{"compound": "GaSe", "system": "2D slab, uniaxial ε = +0.5% along the shortest lattice translation", "method": "PBEsol", "remark": "without LO-TO splitting", "highest optical phonon frequency at Γ [cm^-1]": 312}
{"compound": "cubic SnHfSr₂O₆", "space_group": "Fm-3m", "method": "PBE", "remark": "without LO-TO splitting", "highest optical phonon frequency at Γ [cm^-1]": 789}
{"compound": "Sn3N4", "space_group": "P31c", "method": "PET-OMAD-S (machine-learned potential)", "remark": "without LO-TO splitting", "highest optical phonon frequency at Γ [cm^-1]": 757}
{"compound": "rhombohedral ordered Cd₀.₅Zn₀.₅S₀.₅Se₀.₅", "space_group": "R3m", "system": "ε_biax = -0.5% in the (0001) plane", "method": "PBEsol", "remark": "without LO-TO splitting", "highest optical phonon frequency at Γ [cm^-1]": 277}
{"compound": "rhombohedral VNbCSi", "space_group": "R3m", "method": "MACE-MPA-0 (machine-learned potential)", "remark": "without LO-TO splitting", "highest optical phonon frequency at Γ [cm^-1]": 520}
{"compound": "monoclinic Fe₃Mn", "space_group": "C2/m", "method": "MEAM (force field)", "remark": "without LO-TO splitting", "highest optical phonon frequency at Γ [cm^-1]": 247}
{"compound": "orthorhombic Al₇Rh", "space_group": "Pmmm", "method": "MACE-MPA-0 (machine-learned potential)", "remark": "without LO-TO splitting", "highest optical phonon frequency at Γ [cm^-1]": 356}
{"compound": "C15 CaPd2", "space_group": "Fd-3m", "method": "PBE", "remark": "without LO-TO splitting", "highest optical phonon frequency at Γ [cm^-1]": 250}
{"compound": "delta-WN", "space_group": "P-6m2", "method": "PBE", "remark": "without LO-TO splitting", "highest optical phonon frequency at Γ [cm^-1]": 458}
{"compound": "trigonal ordered Ga₀.₆₂₅Al₀.₃₇₅S", "space_group": "P3m1", "method": "PET-OMat-S+D3(BJ) (machine-learned potential)", "remark": "without LO-TO splitting", "highest optical phonon frequency at Γ [cm^-1]": 456}
{"compound": "monoclinic NbW₂Ge₂Si₄", "space_group": "C2/m", "method": "PET-OMAD-S (machine-learned potential)", "remark": "without LO-TO splitting", "highest optical phonon frequency at Γ [cm^-1]": 374}
{"compound": "rock-salt ScAs", "space_group": "Fm-3m", "method": "PET-MAD-S 1.6 (machine-learned potential)", "remark": "without LO-TO splitting", "highest optical phonon frequency at Γ [cm^-1]": 223}